the I2 stacking fault on (0001) in a random wurtzite Al0.917Y0.083N alloy (without solute segregation) was studied in r²SCAN (remark: this method missed its lab check), where its stacking fault energy equals 278 mJ/m².